Computed values

WAl [Fd-3m]; r2SCAN; elastic stiffness coefficient c44 140.8 GPa; Poisson's ratio from the Hill-averaged bulk and shear moduli 0.365
Ca4TeSBr2 [P2/m, No. 10]; PBEsol; transverse sound velocity vt of the polycrystalline aggregate 2.396 km/s; ΘD (elastic) 266.4 K
Co2IrGeSi2 [P4mm, No. 99]; HISS; computed energy gap 0.00 eV
Sc2Ga2AlN5 [R3m]; PBEsol; static dielectric constant 41.7
Hf2SSe3 [P-1]; r2SCAN+rVV10 (remark: without LO-TO splitting); maximum zone-center phonon frequency (no LO-TO splitting) 301 cm^-1
ZnAuPd [I4mm, No. 107]; HSE06; volume per atom 15.4 Å³ per atom
In2S [Cmcm], -3% biaxial strain in the (001) plane; HSE06; minimum optical phonon frequency ω_min at the Γ point (imaginary modes negative) -52.56 cm^-1
Ga2ZnS2Te2 [C2, No. 5]; LDA; CBM effective mass 0.22 m₀
Ti3WC4 [Amm2, No. 38]; PBEsol (remark: without LO-TO splitting); maximum zone-center phonon frequency (no LO-TO splitting) 764 cm^-1
In4Ni3Co [Im-3m, No. 229]; HSE06; bulk modulus K 122 GPa
NbNi2Si2 [I4/mmm]; AM05 (remark: without LO-TO splitting); maximum zone-center phonon frequency (no LO-TO splitting) 555 cm^-1
B2CSe [I-42d, No. 122]; MN12-L; mh* (harmonic average over directions) 0.334 m₀
CdNa2Te2 [P3m1, No. 156]; PBEsol; mh* (harmonic average over directions) 0.255 m₀; modulus of rigidity (Hill average) 10.58 GPa; aggregate Young's modulus Y (VRH) 27.54 GPa; elastic stiffness coefficient c11 44.17 GPa; elastic stiffness coefficient c12 22.24 GPa
Cd5S2Se2Te [I-4m2, No. 119]; Stillinger-Weber (force field); modulus of rigidity (Hill average) 30.47 GPa; aggregate Young's modulus Y (VRH) 76.75 GPa; elastic stiffness coefficient c11 92.92 GPa; elastic stiffness coefficient c12 27.30 GPa; elastic stiffness coefficient c13 37.48 GPa; elastic stiffness coefficient c33 88.23 GPa
NiLaAs [I4_1md, No. 109], in the unit cell of LaPtAs; PBEsol; electronic DOS in a window of about ±0.2 eV centered on the Fermi energy 0.583 states/eV per atom
ferroelectric NbLiO3; r2SCAN; average lattice thermal conductivity at 300 K 4.479 W/(m·K); lattice thermal conductivity perpendicular to the c axis at 300 K 3.995 W/(m·K); κL,c(300 K) 5.447 W/(m·K); lattice thermal conductivity (κxx + κyy + κzz)/3 at 300 K with one isotope per element 4.486 W/(m·K) [experimental value: thermal conductivity = 0.042 W/(cm K) (300 K), thermal conductivity = 4.5 W/(m K) (single crystal, in the basal plane, 300 K), thermal conductivity = 4.4 W/(m K) (single crystal, along c, 300 K)]